crystal  case  functional  remark  result
otherwise clean Ge(001)-2×1, with its top layer of Si  reaction Cl* + H* → HCl(g) (recombinative desorption) at the two atoms of one dimer (Si-Cl and Si-H), 2.56 nm² cell  RPBE//r2SCAN+rVV10  r2SCAN+rVV10 missed its lab check on barriers; no saddle was found  activation energy 2.32 eV
otherwise H-covered Ge(110)  reaction PH2C(CH3)3(g) → PHC(CH3)3* + H* (dissociative adsorption) at two bonded surface atoms (bare Ge and bare Ge), 1.36 nm² cell  rev-vdW-DF2//r2SCAN+rVV10  r2SCAN+rVV10 missed its lab check on barriers  activation barrier relative to the adsorbed state 1.02 eV; relative energy of the transition state (zero = separated reactants) -0.10 eV; E_a,rev 0.95 eV
a-Ta2O5 (4.7 OH/nm²)  reaction O-H* + Ru(EtCp)(NC4H4) → O-Ru(EtCp)* + pyrrole (Ru(EtCp)(NC4H4) = (ethylcyclopentadienyl)(pyrrolyl)ruthenium), in-plane cell area 1.27 nm²  optB88-vdW//r2SCAN+rVV10  r2SCAN+rVV10 missed its lab check on barriers; a lower path may exist; one patch of a glass that a learned potential made; the slab has a lower form  activation energy from the adsorbed state 1.18 eV; ΔE_TS (vs. separated reactants) -0.95 eV
bare a-HfO2  etch step *HfBr3 + HBr(g) → *HfBr3-Br + H (on 1 O) (HBr splitting its H-Br bond; once the site has reacted with 3 HBr), 1.19 nm² slab cell  r2SCAN+rVV10  not checked against measurements; a higher saddle may lie on the way; a lower path may exist; a surface atom is also pulled from its site; one patch of a glass that a learned potential made; the saddle covers only a later part of the step; the saddle may be that of another motion  E_TS − E_IS 0.00 eV; apparent activation barrier relative to the separated reactants -0.67 eV; overall energy barrier (largest energy rise from any state to any later state) 0.00 eV
OH-terminated α-Al2O3(0001) with a bridging-OH coverage of 15.3 per nm²  reaction O-H* + Si2Cl6 → O-Si(SiCl3)Cl2* + HCl (first ligand exchange; SiCl3 = trichlorosilyl), in-plane supercell area 1.37 nm²  HSE06-D3(BJ)//r2SCAN+rVV10  r2SCAN+rVV10 missed its lab check on barriers; a more strongly bound state lies off this path  activation barrier relative to the adsorbed state 0.78 eV; ΔE‡_overall, largest rise from any state to a subsequent one, desorption step included 0.78 eV
β-Si3N4(0001) with 6.0 OH/nm² and 6.0 NH/nm²  reaction O-H* + butanal → O-(butanal·H)*, in-plane cell area 1.50 nm²  optB88-vdW//r2SCAN+rVV10  r2SCAN+rVV10 missed its lab check on barriers; an unconfirmed saddle; the slab has a lower form  activation energy from the adsorbed state 0.77 eV; ΔE_TS (vs. separated reactants) -0.08 eV
hydrogen-passivated Si(100)-2×1 surface with one hydrogen atom on each dimer atom  etch step (*O)2(*SiH)SiF + HF(g) + H2O(g) → (*O)(*SiH)SiF2 + *OH + H2O(g) (HF breaking the Si-O back bond, with H2O as the proton's relay; O inserted in two of its back bonds), A_cell = 1.18 nm²  RPBE//r2SCAN+rVV10  r2SCAN+rVV10 missed its lab check on barriers  activation barrier relative to the adsorbed reactants 0.84 eV; transition state energy E_TS referenced to the free reactants 0.66 eV; backward barrier from the surface-bound products 0.81 eV
amorphous TiO2 network  reaction Ti-O + H2O → Ti-OH + H-O of one molecule with one Ti-O bond, for one representative 1.77 Å Ti–O bond, attacked Ti coordinated by 6 O, leaving O by 2 Ti, Ti–O–Ti angle 155°  PBE0-D3(BJ) on r2SCAN+rVV10 geometries  barely checked against measurements; a learned potential made the glass; other bonds change too; probably about 0.2 eV too low, to judge by coupled cluster on molecules; the search is unsure in glasses with a metal; includes the molecule's move from another atom, where it may react more easily; the attacked bond doesn't fully break  reaction barrier measured from the molecule's most stable state beside the bond 0.78 eV
otherwise H-passivated 4H-SiC(0001) surface with bilayer-high steps  reaction CH3* + H* → CH4(g) (recombinative desorption) at two neighbouring atoms of a step's edge (C-CH3 and C-H), in-plane supercell area 2.62 nm²  ωB97M-V//r2SCAN+rVV10  r2SCAN+rVV10 missed its lab check on barriers; a higher saddle may lie on the way; a spin crossing wasn't calculated; the saddle covers only part of the step  activation energy 4.08 eV
Cu native-oxide surrogate, Cu2O(100) with 5.6 bridging OH per square nanometer  reaction C4H12NOSi* + H2O → C4H13NOSi + OH* at a full inhibitor layer of bis(dimethylamino)dimethylsilane (bound by SiMe2(NMe2)2 + H* → SiC4H12N* + C2H7N; 1.4 per nm²), in-plane cell area 1.43 nm²  r2SCAN+rVV10  this method missed its lab check on layers' densities and losses; the saddle may be that of another motion  activation energy from the adsorbed state 1.49 eV; ΔE_TS (vs. separated reactants) 0.80 eV
monolayer MoSe2  etch step Cl2(g) → Cl (held as an anion, near the surface but with no covalent bond to it) + Cl (on 1 Se) (Cl2 breaking its Cl-Cl bond), 1.51 nm² cell  r2SCAN+rVV10  not checked against measurements  activation barrier relative to the adsorbed state 1.06 eV; apparent activation barrier relative to the separated reactants 0.77 eV; reverse reaction barrier 0.24 eV
amorphous SiO2 with 4.1 OH per nm²  reaction [C2H3O2]* + Ru(acac)2(CO)2 → [C2H3O2]Ru(acac)2(CO)* + CO (Ru(acac)2(CO)2 = bis(acetylacetonato)dicarbonylruthenium) at a full inhibitor layer of acetic acid (bound by AcOH + OH* → C2H3O2* + H2O; 3.4 per nm²), 1.45 nm² cell  optB88-vdW//r2SCAN+rVV10  not checked against measurements; an unconfirmed saddle; crowded by its periodic images; one patch of a glass that a learned potential made; the slab has a lower form  activation energy from the adsorbed state 2.42 eV
uncovered (10-10) face of ZnO in the wurtzite structure  reaction SiMe3(NMe2) → SiMe3* + NMe2* (dissociative adsorption), in-plane supercell area 1.34 nm²  RPBE//r2SCAN+rVV10  r2SCAN+rVV10 missed its lab check on barriers  activation barrier relative to the adsorbed state 1.00 eV; relative energy of the transition state (zero = separated reactants) 0.88 eV
clean (110) surface of molybdenum  reaction BuPO3H2 → O2P(OH)Bu* + H* (by O-H scission; BuPO3H2 = butylphosphonic acid), in-plane cell area 1.12 nm²  r2SCAN+rVV10  this method missed its lab check on barriers  activation energy from the adsorbed state 0.14 eV; ΔE_TS (vs. separated reactants) -1.88 eV
bare W(110)  reaction HfI4 → HfI3* + I*, 1.13 nm² cell  rev-vdW-DF2//r2SCAN+rVV10  r2SCAN+rVV10 missed its lab check on barriers  activation energy from the adsorbed state 0.22 eV; ΔE_TS (vs. separated reactants) -4.70 eV
GaN (10-10) surface, otherwise clean  reaction CH3* → CH2* + H* (decomposition of an adsorbed fragment; the group's H moves to a surface N atom that is three or more bonds from its site, and its C atom bonds to a surface Ga atom that is two bonds from its site) at two bonded surface atoms (Ga-CH3 and N-H), in-plane supercell area 1.32 nm²  rev-vdW-DF2//r2SCAN+rVV10  r2SCAN+rVV10 missed its lab check on barriers  activation energy 2.24 eV; E_a,rev 2.13 eV
bare TiN(100)  reaction [C2H6N]* + Mo(PhEt)2 → [C2H6N]Mo(PhEt)* + PhEt (Mo(PhEt)2 = bis(ethylbenzene)molybdenum) at a full inhibitor layer of bis(dimethylamino)dimethylsilane (bound by SiMe2(NMe2)2 → SiC4H12N* + C2H6N*; 1.1 per nm²), 1.78 nm² cell  r2SCAN+rVV10  not checked against measurements; from a constrained structure, not a true saddle; the true top may be higher  activation energy from the adsorbed state 2.17 eV
hydroxylated m-ZrO2(-111) with 4.5 bridging OH groups per nm²  reaction O-Zr(C5H5)(NMe2)2* + O3 → O-Zr(NMe2)2(C5H5O3)* (oxidant's insertion; following O-H* + ZrCp(NMe2)3 → O-Zr(C5H5)(NMe2)2* + HNMe2; the grafted Zr is bonded to two O of the surface), in-plane supercell area 1.33 nm²  HSE06-D3(BJ)//r2SCAN+rVV10  not checked against measurements; a higher saddle may lie on the way; an electron probably moves on adsorption; one determinant describes ozone poorly; the surface has already gained unpaired spins  activation barrier relative to the adsorbed state 1.47 eV
clean (111) surface of iridium  reaction HfCl4 → HfCl3* + Cl*, in-plane cell area 1.02 nm²  optB88-vdW//r2SCAN+rVV10  r2SCAN+rVV10 missed its lab check on barriers  activation energy from the adsorbed state 0.42 eV; ΔE_TS (vs. separated reactants) -1.29 eV
amorphous As2Se3 network  reaction As-Se + H2O → As-OH + H-Se of one molecule with one As-Se bond, local geometry of one site selected for a low transition state: As–Se 2.52 Å, As–Se–As 87°, 3 Se nearest neighbours at the attacked As, 2 As at the leaving Se  r2SCAN+rVV10  barely checked against measurements; a learned potential made the glass; probably about 0.2 eV too low, to judge by coupled cluster on molecules  reaction barrier measured from the molecule's most stable state beside the bond 0.65 eV
InAs(110) surface without adsorbates  reaction Zn (adatom) + In (top layer) → Zn (top layer) + In (adatom) (an adatom's exchange into the top layer), in-plane supercell area 1.57 nm²  r2SCAN+rVV10  not checked against measurements  activation energy 0.94 eV; E_a,rev 1.27 eV
amorphous Hf2Si2O5N2 network  reaction Si-O + HF → Si-F + H-O of one molecule with one Si-O bond, at the bond giving the lowest saddle point located  rev-vdW-DF2 on r2SCAN+rVV10 geometries  barely checked against measurements; a learned potential made the glass; probably about 0.2 eV too low, to judge by coupled cluster on molecules; the search is unsure in glasses with a metal; the molecule may have easier ways to react; the attacked bond doesn't fully break; includes the molecule's move from another atom, where it may react more easily  reaction barrier measured from the molecule's most stable state beside the bond 0.08 eV
clean GaAs(001)-c(4×4)β  reaction HCl(g) → Cl* + H* (dissociative adsorption) at the two atoms of one dimer (bare As and bare As), the dimer is the middle one of its block, 1.28 nm² cell  RPBE//r2SCAN+rVV10  r2SCAN+rVV10 missed its lab check on barriers  activation barrier relative to the adsorbed state 1.01 eV; relative energy of the transition state (zero = separated reactants) 1.06 eV; E_a,rev 0.16 eV; overall activation energy, largest rise from any state to a later one 1.06 eV
clean silicon (001) surface with a 2×1 reconstruction  reaction GeH4(g) → GeH3* + H* (dissociative adsorption; GeH3 goes to the Ga atom and H to the Si atom) at the two atoms of one dimer (bare Si and bare Ga), in-plane supercell area 2.36 nm²  RPBE//r2SCAN+rVV10  r2SCAN+rVV10 missed its lab check on barriers  activation barrier relative to the adsorbed state 0.48 eV; relative energy of the transition state (zero = separated reactants) 0.53 eV; E_a,rev 1.64 eV; overall activation energy, largest rise from any state to a later one 0.53 eV
clean (110) facet of rutile-structured SnO2  ligand transfer O* + Hhfac → O-H* + hfac*, which hands hfac to a top Sn atom (originally bonded to 5 O), 1.29 nm² slab cell  HSE06-D3(BJ)//r2SCAN+rVV10  not checked against measurements; a lower path may exist; sensitive to the slab's thickness  activation barrier relative to the adsorbed state 0.15 eV; apparent activation barrier relative to the separated reactants -1.32 eV; reverse reaction barrier 1.73 eV; overall energy barrier (largest energy rise from any state to any later state) 0.15 eV
hydroxylated (010) surface of β-Ga2O3 with terminal and bridging OH densities of 5.8 and 5.8 nm⁻², respectively  reaction (O)2GaEt* + H2O → (O)2Ga(OH)* + C2H6 (co-reactant's ligand exchange; following O-H* + GaEt3 → O-GaEt2* + C2H6 and then O-H* + O-GaEt2* → (O)2GaEt* + C2H6; the grafted Ga is bonded to two O and two OH of the surface), in-plane supercell area 1.37 nm²  r2SCAN+rVV10  this method missed its lab check on barriers; a higher saddle may lie on the way; the barrier may be largely the molecule's release from another site  activation barrier relative to the adsorbed state 1.37 eV; relative energy of the transition state (zero = separated reactants) 0.15 eV; backward barrier from the adsorbed products 1.06 eV
clean (0001) surface of cobalt  reaction AlMe2(OiPr) → C5H12AlO* + H* (by C-H scission; AlMe2(OiPr) = isopropoxodimethylaluminium), in-plane cell area 0.84 nm²  rev-vdW-DF2//r2SCAN+rVV10  r2SCAN+rVV10 missed its lab check on barriers  activation energy from the adsorbed state 0.22 eV; ΔE_TS (vs. separated reactants) -1.33 eV
bare Pt(111)  reaction C5H14NSi* + H2 → SiMe3(NMe2) + H* at a full inhibitor layer of (dimethylamino)trimethylsilane (bound by SiMe3(NMe2) → SiC5H14N* + ½ H2; 1.8 per nm²), 1.67 nm² cell  rev-vdW-DF2//r2SCAN+rVV10  r2SCAN+rVV10 missed its lab check on layers' densities and losses  activation energy from the adsorbed state 0.30 eV; ΔE_TS (vs. separated reactants) 0.26 eV; maximum barrier from a local minimum on the reaction path 0.76 eV; ΔE_rxn (separated reactants → adsorbed products) -0.49 eV; overall energy change of reaction from isolated reactants to isolated products 0.50 eV; gaseous product desorption energy 0.99 eV
bare TiSi2(001) in the C54 phase  reaction Hf(NMe2)4 → Hf(NMe2)3* + NMe2* (Hf(NMe2)4 = tetrakis(dimethylamido)hafnium), in-plane cell area 1.57 nm²  optB88-vdW//r2SCAN+rVV10  r2SCAN+rVV10 missed its lab check on barriers; the slab has a lower form  activation energy from the adsorbed state 0.63 eV; ΔE_TS (vs. separated reactants) -2.70 eV
clean Si(001)-2×1 terminated by a monolayer of P  reaction 2 P (top layer) → P2(g) + a dimer vacancy (desorption of a group V dimer) at the two atoms of one dimer (bare P and bare P), in-plane supercell area 2.36 nm²  rev-vdW-DF2//r2SCAN+rVV10  not checked against measurements; for the first to leave a perfect terrace; no saddle was found  activation energy 5.73 eV
bare WC(0001), ending in W  reaction SiMe3(NMe2) → SiMe3* + NMe2* (SiMe3(NMe2) = (dimethylamino)trimethylsilane), 0.88 nm² cell  r2SCAN+rVV10  this method missed its lab check on barriers; a higher saddle may lie on the way; a lower, reacted state exists; an unconfirmed saddle  activation energy from the adsorbed state 0.58 eV